DFT results

1. MgLa$_3$O (Pm$\bar{3}$m, #221), neutral missing Mg atom (v$_{Mg}$), 40-atom supercell, referenced to the pure elements: LDA (remark: doubtful: it includes the strain energy of another functional's geometry) defect formation enthalpy ΔH$_f$ 2.19 eV
2. Sc2Se3 (P-31c), neutral Se interstitial, 40-atom cell, Se-rich: AM05 (remark: doubtful: it includes the strain energy of another functional's geometry) defect formation enthalpy ΔH$_f$ 1.12 eV
3. Sr$_2$Ir$_4$ZnSn$_3$ (P$\bar{4}$m2, #115), neutral missing Sn atom (v$_{Sn}$) (4-fold site), 30-atom supercell, referenced to the pure elements: HSE06 (remark: doubtful: it includes the strain energy of another functional's geometry) defect formation enthalpy ΔH$_f$ 3.19 eV
4. LaY$_4$ (R$\bar{3}$m, #166), neutral missing La atom (v$_{La}$), 35-atom supercell, Y-rich conditions: HSE06 (remark: doubtful: it includes the strain energy of another functional's geometry) defect formation enthalpy ΔH$_f$ 1.86 eV
5. ordered Sr$_{0.5}$Ca$_{0.5}$CuP (P$\bar{3}$m1, #164), neutral missing Cu atom (v$_{Cu}$), 24-atom supercell, referenced to the pure elements: r²SCAN-L (remark: doubtful: it includes the strain energy of another functional's geometry) defect formation enthalpy ΔH$_f$ 0.54 eV
6. BaIrPtO$_6$ (P312, #149), neutral missing O atom (v$_{O}$), 27-atom supercell, referenced to the pure elements: BLYP (remark: doubtful: it includes the strain energy of another functional's geometry) defect formation enthalpy ΔH$_f$ 2.12 eV
7. MnBi$_2$Se$_4$ (I4$_1$/amd, #141), neutral interstitial H atom (H$_{i}$), 28-atom supercell, referenced to the pure elements: LDA (remark: doubtful: it includes the strain energy of another functional's geometry) defect formation enthalpy ΔH$_f$ 0.48 eV
8. ZrCoZnIn (F-43m), neutral In vacancy, 32-atom cell, from the pure elements: PBEsol defect formation enthalpy ΔH$_f$ 1.03 eV